DFT results

Calculations on the (100) surface of RbKSb2S4 (space group C2) (19.0 Å film) with HSE06 hybrid DFT yield an E_vac − E_CBM of 2.76 eV.
Calculations on the (112̄0) face of rhombohedral MnHgTe₂ (space group #166) (7.6 Å thick film) with BEEF-vdW yield a near-Fermi-level density of states (DOS, window half-width ≈ 0.2 eV) of 0.506 states/eV per atom, a DOS spin polarization near EF of -14.00 % and a highest spin moment of any atom of 3.500 Bohr magnetons.
With GGA-PBEsol, we obtain for the (100) surface of NbMoN (space group P4/nmm) (9.2 Å film) a surface energy γ of 3.30 J m⁻².
Calculations on a neutral francium vacancy in orthorhombic FrAgS (space group #63) (24-site supercell, all Δμ = 0 relative to the elemental phases) with GGA-PBEsol yield a formation enthalpy of 2.76 eV.
Calculations on the (100) face of orthorhombic AuCu₅ (space group #65) (7.3 Å thick film) with GGA-PBEsol yield a surface energy γ of 1.72 J m⁻².
Calculations on a neutral Ti vacancy (14-fold site) in Ti3W (space group Cmcm) (32-atom cell) with r2SCAN meta-GGA yield a largest atomic shift in the host crystal of 0.286 Å.
With v2-sregTM, we obtain for the (010) face of monoclinic LaPd₂Sn₂ (space group #12) (13.6 Å thick film) a near-Fermi-level density of states (DOS, window half-width ≈ 0.2 eV) of 0.563 states/eV per atom.
With OFR2, we obtain for a neutral C interstitial in MgWRh6 (space group P4/mmm) (32-atom cell, from the pure elements) (remark: doubtful: it includes the strain energy of another functional's geometry) a formation enthalpy of -0.42 eV.
Calculations on a titanium-for-hafnium substitution in tetragonal Hf₂ZrNi (space group #123) (substitution level 1/16) with HISS yield a near-Fermi-level density of states (DOS, window half-width ≈ 0.4 eV) of 0.788 states/eV per atom.
Calculations on a lithium-for-copper substitution (next to 8 Al, 1 Cu and 5 Ir) in tetragonal Ir₂Ni₃Cu₃Al₈ (space group #99) (substitution level 1/6) with HISS yield a near-Fermi-level density of states (DOS, window half-width ≈ 0.4 eV) of 0.240 states/eV per atom.
Calculations on tetragonal W₂RuNi (space group #139) with r2SCAN meta-GGA yield an average volume per atom of 13.9 Å3/atom.
Calculations on the (010) surface of Au4Al (space group Cmmm) (9.7 Å film) with HSE06 hybrid DFT yield a computed VBM–CBM gap of 0.00 eV. In experiments on bulk Au4Al (P213), the band gap is 0 eV (a metal, no gap).
With HISS, we obtain for the (110) face of tetragonal Nb₂FePd (space group #123) (6.0 Å thick film) a computed VBM–CBM gap of 0.00 eV.
Calculations on a phosphorus-for-selenium substitution (site 2 of 4) in trigonal Cd₃SSe₂ (space group #156) (dopant: P, 25%) with WC yield a computed occupied-unoccupied gap of 0.000 eV.
With r2SCAN meta-GGA, we obtain for a molybdenum-for-scandium substitution (11-fold site) in monoclinic ordered Sc₂Te₀.₅Se₀.₅ (space group #11) (substitution level 1/16) a near-Fermi-level density of states (DOS, window half-width ≈ 0.4 eV) of 0.856 states/eV per atom.
With GGA-PBEsol, we obtain for the (110) face of orthorhombic MgNi₂H₃ (space group #64) (4.0 Å thick film) an electron work function of 3.50 eV.